Simulation summary

Within LAK on r2SCAN geometries, an O vacancy (charge +1; the missing O was bonded to 2 In and 1 Ga; nearest metals Ga at 1.9 Å, In at 2.7 Å, Ga at 3.0 Å, Ga at 3.2 Å and In at 3.2 Å) in amorphous ternary oxide containing indium and gallium in a mole ratio of 1 to 2 (remark: not checked against measurements; a learned potential made the glass; it may ionize in a larger cell; this form is never the stable one in HSE06) is found to have a standard deviation of the whole ESR pattern from In, Ga and H hyperfine splittings of 163.3 mT, a standard deviation of the whole ESR pattern from In, Ga and H hyperfine splittings (without the nucleus that adds most) of 19.1 mT and a participation ratio of the spin (as a share of a cell of about 180 atoms) of 0.021.

Within harmonic transition-state theory on rev-vdW-DF2, the reaction AlH2F* → AlH2* + F* on Al-terminated RuAl(100) (remark: this method missed its lab check on barriers) is found to have a log10 of the forward rate constant in s⁻¹ (200 °C) of 5.0, a log10 of the forward rate constant in s⁻¹ (300 °C) of 6.4, a log10 of the forward rate constant in s⁻¹ (400 °C) of 7.3, a log10 of the backward rate constant in s⁻¹ (300 °C, per site at unit coverages) of 8.3 and a log10 of the reaction probability per collision from the gas (300 °C) of 0.0.

wz-AlN with In on 8.33% of all cation sites, added plane by plane to adjacent (0001) layers (fully relaxed Al<sub>44</sub>In<sub>4</sub>N<sub>48</sub> supercell, single-domain) was studied in PBEsol (remark: not checked against measurements), where its elastic constant C11 equals 356 GPa, its elastic constant C12 equals 131 GPa, its elastic constant C13 equals 105 GPa, its elastic constant C33 equals 347 GPa and its elastic constant C44 equals 101 GPa.

S substituting for Si at the coincidence interface of Pnma NiSi(010) with Ta-terminated WC-type TaN(0001) (one solute atom per 1.42 nm², matched at 5:19 surface cells, rotated by 7.4°, TaN strained by 3.5% and -3%) was studied in RPBE (remark: not checked against measurements; an idealized interface, with no sites tried inside the TaN), where its segregation energy from a substitutional site in bulk NiSi (negative if bound) (most stable site) equals -0.74 eV.

Within RPBE//rev-vdW-DF2, AlH<sub>2</sub>(CH<sub>3</sub>)* → AlH(CH<sub>3</sub>)* + H* on Al/Ir-terminated IrAl(110) is found to have an energy of the transition state relative to the gas-phase reactant of -3.16 eV.

Mo in place of one Si atom 2.7 Å below the Si-terminated hexagonal MoSi2(10-11) surface was studied in BEEF-vdW on rescaled rev-vdW-DF2 geometries (remark: the same calculation in rev-vdW-DF2 missed its lab check on pure metals), where its substitution energy (Mo taken from solid Mo, Si returned to solid Si) equals 1.75 eV and its segregation energy (from the like site 4.5 Å deep, negative if this site is favored) equals -0.54 eV.

The reaction O-[C3H9Si]* + RuCp2 → O-Ru(C5H5)* + [C3H9Si]C5H5 (RuCp2 = bis(cyclopentadienyl)ruthenium) at a full inhibitor layer of (dimethylamino)trimethylsilane (bound by SiMe3(NMe2) + H* → SiC3H9* + C2H7N; 2.8 per nm²) on amorphous SiO2 with 4.1 OH per nm² (1.45 nm² cell) was studied in optB88-vdW//r2SCAN+rVV10 (remark: not checked against measurements; one patch of a glass that a learned potential made; the slab has a lower form), where its reaction energy (from the separated reactants to the adsorbed products) equals 2.06 eV and its reaction energy (from the separated reactants to the separated products) equals 3.56 eV.

Within DD-PBE0, Cl_O in a-InGaZnO<sub>4</sub> (original O-site coordination: 1 Ga + 2 In at 1.82, 2.10 and 2.11 Å, respectively) (remark: a learned potential made the glass; not checked against measurements; one site in one model) is found to have a transition level below conduction band (+1/-1) of -0.39 eV.

Within optB86b-vdW on r2SCAN geometries, a Co interstitial in hexagonal Ti (titanium) (No. 194) (remark: not checked against measurements) is found to have a solution energy (against bulk Co) of 0.97 eV.

Within ωB97M-V/C-PCM//B3LYP-D4, aqueous-phase rupture of the Nb–N linkage in NbO(OH)2-NHNbO(OH)2, a molecular model of surface-oxidised niobium nitride, by H2O2 whose O–O bond stays unbroken (3 additional explicit waters, etchant concentration 1 mol/L, via initial coordination of the entering group to the metal) (remark: this method missed its lab check; includes the metal's uptake of water; the metal may hold too few waters; forms with a further bridge, which can be much lower, were left out) is found to have a Gibbs energy of the reactant complex relative to the separated reactants (25 °C) of -58.8 kJ/mol, a Gibbs energy of the first transition state relative to the separated reactants (Nb-O forms, 25 °C) of -61.8 kJ/mol, a Gibbs energy of the first intermediate relative to the separated reactants (with the bond whole and a new group other than water on the metal, 25 °C) of -78.3 kJ/mol, a Gibbs energy of the second intermediate relative to the separated reactants (with the bond whole and a new group other than water on the metal, 25 °C) of -46.8 kJ/mol and a Gibbs energy of the product complex relative to the separated reactants (25 °C) of -156.0 kJ/mol.

A vanadium substitutional on Ti in anatase titanium dioxide (lowest formation energy configuration for each q) was studied in r2SCAN (remark: not checked against measurements), where its transition level above valence band (0/-1) equals 2.43 eV, its pressure coefficient of the transition level's height above the valence band (0/-1) equals 7 meV/GPa and its pressure coefficient of the transition level's depth below the conduction band (0/-1) equals -11 meV/GPa.

Within LAK ΔSCF on r2SCAN geometries, the mean line of the regular Hf atoms 3 to 5.5 Å from the metal in the amorphous HfO2 in a stack of a-HfO<sub>2</sub> between two TiN(001) contacts (5.2 extra O/nm²) (remark: one small model of the interface; the stack has a lower, rebuilt form; the oxide's binding energies are probably too high) is found to have a difference of the Hf 4f binding energy from that of gaseous HfF4 (the solid's counted from the Fermi level, and the gas's from the vacuum level) of -8.65 eV.

the reaction MoBr4* → MoBr3* + Br* on Mo(110) precovered with 8.0 N per nm² (1.12 nm² cell) was studied in optB88-vdW//rev-vdW-DF2 (remark: the same calculation in rev-vdW-DF2 missed its lab check on clean surfaces' barriers; the saddle has no imaginary mode on a rigid slab; the layer rearranges into a higher form than its reference, and a lower one may exist), where its energy of the transition state relative to the gas-phase reactant equals -2.89 eV.

the reaction CH3NCH* → CH3N* + CH* on Si/Ti-terminated C54-TiSi2(131) (axes a < b < c) was studied in optB88-vdW//rev-vdW-DF2 (remark: not checked against measurements), where its reaction energy (each species adsorbed separately) equals -0.98 eV.

The reaction SiH3Me → SiH2Me* + H* (SiH3Me = methylsilane) on a-Al<sub>2</sub>O<sub>3</sub> with a surface OH coverage of 7.2 per nm² (1.11 nm² of surface per supercell) was studied in r2SCAN+rVV10 (remark: this method missed its lab check on barriers; includes a surface proton's move; one patch of a glass that a learned potential made; the slab has a lower form), where its activation barrier (from the adsorbed state) equals 1.01 eV.

Within PBE0-D3(BJ), gaseous AlH2Cl is found to have a dipole moment of 1.29 D, a HOMO energy of -8.59 eV, a calculated HOMO-LUMO gap of 6.91 eV, a zero-point energy of 37.8 kJ/mol and a standard entropy at 298 K of 253 J/(mol K).